Relaxed structures from a DFT study of the aqueous oxidation of the Si-H bond of SiH2(GeH3)-H (a cluster model of SiGe) by H2O2 with F⁻; 3 further explicit waters, its parts already together, multistep oxidation

They can include metastable forms and fragments. Learned potentials proposed many of the starting structures.

The reactants' complex (1 F, 1 Ge, 14 H, 5 O and 1 Si atoms, charge -1, singlet), relaxed in B3LYP-D4 in a continuum of water:
22
pbc="F F F"
Ge 0.196 -2.09 -0.366
Si -2.125 -1.779 0.109
H -2.929 -2.178 -1.076
O -1.127 2.653 -0.659
O -1.064 1.584 -1.63
F -0.02 1.659 1.392
O 1.581 1.676 -2.192
O -0.464 -0.256 3.106
O 2.288 1.123 0.377
H 0.458 -3.572 -0.712
H 0.645 -1.236 -1.566
H 1.079 -1.73 0.846
H -2.438 -0.368 0.44
H -2.526 -2.639 1.253
H -0.723 2.237 0.171
H -0.109 1.607 -1.918
H 1.913 1.441 -1.285
H 1.845 0.934 -2.757
H 0.024 -1.014 2.753
H -0.309 0.468 2.441
H 2.4 0.164 0.468
H 1.405 1.317 0.807

The products' complex (1 F, 1 Ge, 14 H, 5 O and 1 Si atoms, charge -1, singlet), relaxed in B3LYP-D4 in a continuum of water:
22
pbc="F F F"
Ge -1.755 -1.987 1.158
Si -1.173 0.051 2.274
H 1.593 0.64 0.951
O 1.713 -1.544 -1.27
O -0.146 1.011 1.408
F -0.67 1.806 -0.905
O 2.45 0.553 0.477
O 1.795 2.448 -1.483
O -0.692 -0.44 -2.216
H -2.616 -2.867 2.093
H -2.583 -1.732 -0.121
H -0.509 -2.803 0.756
H -0.473 -0.272 3.544
H -2.428 0.78 2.61
H 0.859 -1.193 -1.611
H -0.409 1.337 0.479
H 2.378 1.242 -0.223
H 2.013 -0.859 -0.633
H 0.834 2.237 -1.325
H 1.98 2.124 -2.377
H -1.433 -0.957 -1.865
H -0.728 0.424 -1.72

An intermediate (1 F, 1 Ge, 14 H, 5 O and 1 Si atoms, charge -1, singlet), relaxed in B3LYP-D4 in a continuum of water:
22
pbc="F F F"
Ge 3.619 1.759 1.42
Si 1.365 0.803 0.787
H 1.318 -0.058 2.002
O -1.345 0.207 1.118
O -0.266 0.031 0.153
F -2.667 -2.867 -1.055
O -1.349 1.081 -2.114
O -3.389 -0.195 -0.689
O -0.387 -2.508 -0.387
H 3.702 2.485 2.81
H 4.22 2.85 0.463
H 4.816 0.747 1.525
H 0.705 2.136 0.874
H 1.881 0.272 -0.51
H -0.985 0.618 -2.883
H -3.265 -1.15 -0.864
H -2.143 0.069 0.543
H -0.178 -2.995 0.426
H -2.833 0.249 -1.368
H -1.685 -2.736 -0.755
H -0.29 -1.523 -0.157
H -0.844 0.725 -1.338
